DFT results

Compound & Symmetry & System & Functional & Remark & Result \\
\hline
As2NiSrV & I-4m2, #119 & Zn incorporated on the Ni sublattice (Zn_Ni), site fraction 1/5 & r2SCAN & - & unit-cell edge length a 3.981 angstrom; c lattice constant 12.69 angstrom; mean dopant–neighbour distance over the 4 closest atoms 2.520 angstrom; relative variation of the volume per atom 1.778 % \\
NbAu2 & P6/mmm & Fe substituting for Au, 1 in 18 & r2SCAN & - & unit-cell edge length a 4.648 angstrom; c lattice constant 2.736 angstrom; mean dopant–neighbour distance over the 11 closest atoms 2.832 angstrom; relative variation of the volume per atom -0.852 % \\
CuPd2Sn & P4/mmm, #123 & Pb incorporated on the Sn sublattice (Pb_Sn), site fraction 1/8 & r2SCAN & - & unit-cell edge length a 4.036 angstrom; c lattice constant 3.801 angstrom; mean dopant–neighbour distance over the 12 closest atoms 2.837 angstrom; relative variation of the volume per atom 0.739 % \\
Co3Ni4Al7 & P4mm & Fe substituting for Al (site 1 of 7), 7.14% Fe & r2SCAN & - & unit-cell edge length a 2.868 angstrom; c lattice constant 19.66 angstrom \\
LaSiZn3 & I4mm, #107 & - & r2SCAN & - & unit-cell edge length a 4.199 angstrom; c lattice constant 10.63 angstrom; density ρ 6.432 g/cm3; mean distance to the closest neighbouring atom 2.630 angstrom; min. internuclear distance 2.453 angstrom \\
FeTa & Pm-3m, #221 & - & r2SCAN & - & unit-cell edge length a 3.061 angstrom \\
MnAl2 & Fddd & Si substituting for Al, 6.25% Si & r2SCAN & doubtful: the cells may differ in a second way, such as a distortion that only some of them made, so their differences needn't come from the stated change & unit-cell edge length a 4.714 angstrom; b 8.039 angstrom; c lattice constant 8.753 angstrom; mean dopant–neighbour distance over the 10 closest atoms 2.634 angstrom; relative variation of the volume per atom -2.864 % \\
GaGeRu4Zn2 & P4/mmm, #123 & - & r2SCAN & - & unit-cell edge length a 4.229 angstrom; c lattice constant 5.984 angstrom \\
AlN6Sc3Y2 & Pm, #6 & S incorporated on the N sublattice (S_N) (site 1 of 6), site fraction 1/12 & r2SCAN & - & unit-cell edge length a 5.641 angstrom; b 3.362 angstrom; c lattice constant 8.027 angstrom; mean dopant–neighbour distance over the 6 closest atoms 2.475 angstrom; relative variation of the volume per atom 5.963 % \\
ordered Ta0.8Nb0.2W & P4/mmm, #123 & Sn incorporated on the Nb sublattice (Sn_Nb), site fraction 1/4 & r2SCAN & - & unit-cell edge length a 3.232 angstrom; c lattice constant 16.16 angstrom; mean dopant–neighbour distance over the 8 closest atoms 2.844 angstrom; relative variation of the volume per atom 0.500 % \\
P2S3 (diphosphorus trisulfide) & P2_1/c, #14 & - & HSE06+D3 & - & unit-cell edge length a 4.523 angstrom; b 10.02 angstrom; c lattice constant 11.48 angstrom; density ρ 2.188 g/cm3; mean distance to the closest neighbouring atom 2.110 angstrom; conventional-cell β 112.7 ° \\
C6TiZr5 & P-1, #2 & F incorporated on the C sublattice (F_C) (next to 6 Zr), site fraction 1/18 & r2SCAN & - & unit-cell edge length a 3.300 angstrom; b 6.597 angstrom; c lattice constant 7.374 angstrom; mean dopant–neighbour distance over the 6 closest atoms 2.464 angstrom; relative variation of the volume per atom 0.506 % \\